Simulation summary

crystal  space group  functional  result
CrZrO4  P1  r2SCAN+U  elastic constant (C45) 0.3 GPa; elastic constant (C46) -0.1 GPa; elastic constant (C56) -1.0 GPa
Y2AlSn  Amm2  DFT-r2SCAN  volume 26.4 Å³ per atom
RbNa2Cd2F7  I4/mmm  DFT-r2SCAN  quadrupole coupling size (Na) 1.87 MHz; highest NQR line (Na) 0.937 MHz; field gradient Vzz (Cd) -1.71 ×10²¹ V/m²; field gradient's asymmetry (Cd) 0.00
V4Rh4Pt5  I4/m  DFT-r2SCAN  electrons per atom (filled shells, V 3d) 3.8; band centre from the Fermi level (filled shells, V 3d) -2.31 eV; electrons per atom (filled shells, Rh 4d) 8.2; band centre from the Fermi level (filled shells, Rh 4d) -2.91 eV; electrons per atom (filled shells, Pt 5d) 8.9; band centre from the Fermi level (filled shells, Pt 5d) -4.22 eV
Tl2NiBr5  I4mm  r2SCAN with spin–orbit coupling  magnetic anisotropy constant 0.14 MJ/m³; magnetic anisotropy energy 0.21 meV per magnetic atom
Cs2PuI5Cl  I4mm  r2SCAN+rVV10  energy of formation -1.61 eV per atom
Ti2Au6Zn  C2/m  DFT-r2SCAN  quadrupole coupling size (Zn) 2.69 MHz; highest NQR line (Zn) 0.734 MHz
RbNpCl6  P-31c  r2SCAN+rVV10  sizes of spin moments (with spin-orbit coupling, Np) 1.92 μB